1. the aqueous cleavage of the Si-N bond of SiF3-NHSiH3 (a cluster model of silicon nitride) by OH⁻, 1 further explicit water, etchant at 1 mol/L, associative path: LC-ωPBE-D3(BJ)/SMD//B3LYP-D4 (remark: this method missed its lab check; the change with temperature is unreliable; with so few waters the barrier may be far off; ωB97M-V's Si-N barriers are far below those from measured etch rates) log10 of the reaction rate per bond in 1/s from the Eyring equation at 80 °C with 1 M etchant 2.2
2. cleavage of the W–O bond by H₃PO₄ in water for the WO₂(OH)-OWO₂OH cluster model of WO₃, no explicit water beyond the model, etchant concentration 1 mol·L⁻¹, initial binding of the new group at the metal: r2SCAN-D4/SMD//B3LYP-D4 (remark: this method missed its lab check; the change with temperature is unreliable; rough, as its top isn't a saddle; the metal has fewer neighbors than in many solids, so may react far more easily than its film; the metal may hold too few waters; ωB97M-V's barriers on metals are below measured ones; forms with a further bridge, which can be much lower, were left out) log10 of the reaction rate per bond in 1/s from the Eyring equation at 80 °C with 1 M etchant 8.4, log10 of the reaction rate per bond in 1/s from the Eyring equation at 160 °C with 1 M etchant 9.0
3. the aqueous cleavage of the Ge-Ge bond of GeH2(GeH3)-GeH3 (a cluster model of germanium) by water, 1 further explicit water, in pure water, direct path with no adduct: PBE0-D3(BJ)/SMD//B3LYP-D4 (remark: this method missed its lab check; the change with temperature is unreliable; a lower path may exist; ωB97M-V's barriers for Ge and SiGe are far above those from measured etch rates) log10 of the Eyring rate constant per bond (s⁻¹) in pure water at 80 °C -15.8, log10 of the Eyring rate constant per bond (s⁻¹) in pure water at 160 °C -11.6
4. the aqueous oxidation of the Si-Si bond of SiH2(NH2)-SiH3 (a cluster model of silicon-rich nitride) by HO2⁻, 3 further explicit waters, etchant at 1 mol/L, multistep oxidation: r2SCAN-D4/SMD//B3LYP-D4 (remark: this method missed its lab check; the change with temperature is unreliable; probably overstates the barrier, as another protonated group would leave first) log10 of the reaction rate per bond in 1/s from the Eyring equation at 80 °C with 1 M etchant 5.6
5. the aqueous cleavage of the Si-N bond of Si(OSiH3)2(NH2)-NHSiH3 (a cluster model of silicon oxynitride) by two HF, 3 further explicit waters, etchant at 1 mol/L, its parts already together, associative path: PBE0-D3(BJ)/SMD//B3LYP-D4 (remark: this method missed its lab check; the change with temperature is unreliable; probably overstates the barrier, as another protonated group would leave first; rough, as its top isn't a saddle; ωB97M-V's Si-N barriers are far below those from measured etch rates) log10 of the Eyring rate constant per bond (s⁻¹) at 80 °C and 1 M preassociated etchant 9.1
6. aqueous peroxyacetic-acid/HF oxidation of the Si-Ge bond in Si(OH)₃-GeH₃ (a SiGe cluster model), nonconcerted oxidation, 3 additional explicit H₂O, 1 M preformed etchant complex: r2SCAN-D4/SMD//B3LYP-D4 (remark: this method missed its lab check; the change with temperature is unreliable; ωB97M-V's barriers for Ge and SiGe are far above those from measured etch rates) log10 of the Eyring rate constant per bond (s⁻¹) at 80 °C and 1 M preassociated etchant 2.1
7. Si–N scission by 2 HF(aq) in the Si(CH₃)₃-NHSiH₃ cluster representing SiCN, explicit solvation by 3 extra waters, 1 molar etchant in preassociated form, associative channel: PBE0-D3(BJ)/SMD//B3LYP-D4 (remark: this method missed its lab check; the change with temperature is unreliable; ωB97M-V's Si-N barriers are far below those from measured etch rates) log10 of the Eyring rate constant per bond (s⁻¹) at 80 °C and 1 M preassociated etchant 5.5
8. the aqueous cleavage of the Si-Si bond of Si(OH)3-Si(OH)3 (a cluster model of silicon) by F⁻, 3 further explicit waters, etchant at 1 mol/L, associative path: ωB97M-V/C-PCM//B3LYP-D4 (remark: this method missed its lab check; the change with temperature is unreliable) log10 of the reaction rate per bond in 1/s from the Eyring equation at 80 °C with 1 M etchant 3.2
9. cleavage of the Al–O bond by HBr in water for the Al(OH)₂(H₂O)-OAl(OH)₂(H₂O) cluster model of Al₂O₃, 3 extra explicit H2O, [preassociated etchant] = 1 M, direct route, no adduct: PBE0-D3(BJ)/SMD//B3LYP-D4 (remark: this method missed its lab check; the change with temperature is unreliable; the metal has fewer neighbors than in many solids, so may react far more easily than its film; the metal may hold too few waters; ωB97M-V's barriers on metals are below measured ones; forms with a further bridge, which can be much lower, were left out) log10 of the Eyring rate constant per bond (s⁻¹) at 80 °C and 1 M preassociated etchant 4.1
10. Si–N bond-breaking reaction between H₃PO₄ and Si(OH)₃-NHSi(NH₂)₃ (silicon nitride in the cluster approximation) under aqueous conditions, 3 additional explicit water molecules, 1 M etchant, associative mechanism: LC-ωPBE-D3(BJ)/SMD//B3LYP-D4 (remark: this method missed its lab check; the change with temperature is unreliable; ωB97M-V's Si-N barriers are far below those from measured etch rates) log10 of the reaction rate per bond in 1/s from the Eyring equation at 80 °C with 1 M etchant 5.3, log10 of the reaction rate per bond in 1/s from the Eyring equation at 160 °C with 1 M etchant 5.9
11. H₂O₂/NH₃-mediated oxidation of the Ge-Ge bond of Ge(GeH₃)₃-GeH₃ (cluster model for Ge) in water, 3 additional explicit water molecules, 1 M preassociated etchant, single-step oxidation: LC-ωPBE-D3(BJ)/SMD//B3LYP-D4 (remark: this method missed its lab check; the change with temperature is unreliable; ωB97M-V's barriers for Ge and SiGe are far above those from measured etch rates) log10 of the Eyring rate constant per bond (s⁻¹) at 80 °C and 1 M preassociated etchant -13.0
12. the aqueous cleavage of the Si-C bond of SiF3-CH2OH (a cluster model of a low-k film, as made or after a plasma) by acid hydrolysis with H3O⁺, 3 further explicit waters, etchant at 1 mol/L, associative path: DLPNO-CCSD(T)/CBS//B3LYP-D4 plus ωB97M-V/SMD solvation (remark: this method missed its lab check; the change with temperature is unreliable; probably too high, as the hydronium must stay beside the bond) log10 of the reaction rate per bond in 1/s from the Eyring equation at 80 °C with 1 M etchant -16.1, log10 of the reaction rate per bond in 1/s from the Eyring equation at 160 °C with 1 M etchant -12.8
13. Si-Si bond-breaking attack of OH⁻(aq) on the Si(SiH₃)₂(OH)-SiH₃ cluster model of silicon, 6 additional explicit water molecules, 1 M etchant, associative mechanism: LC-ωPBE-D3(BJ)/SMD//B3LYP-D4 (remark: this method missed its lab check; the change with temperature is unreliable) log10 of the reaction rate per bond in 1/s from the Eyring equation at 80 °C with 1 M etchant 4.5
14. cleavage of the Si–Ge bond by HF in water for the Si(GeH₃)(SiH₃)(OH)-GeH₃ cluster model of SiGe, 3 additional explicit water molecules, 1 M etchant, associative mechanism: ωB97M-V/C-PCM//B3LYP-D4 (remark: this method missed its lab check; the change with temperature is unreliable; ωB97M-V's barriers for Ge and SiGe are far above those from measured etch rates) log10 of the reaction rate per bond in 1/s from the Eyring equation at 80 °C with 1 M etchant -1.3
15. the aqueous cleavage of the Si-O bond of Si(CH3)(OH)2-OSiH3 (a cluster model of a low-k organosilicate) by F⁻, 4 further explicit waters, etchant at 1 mol/L, associative path: LC-ωPBE-D3(BJ)/SMD//B3LYP-D4 (remark: this method missed its lab check; the change with temperature is unreliable) log10 of the reaction rate per bond in 1/s from the Eyring equation at 80 °C with 1 M etchant 0.7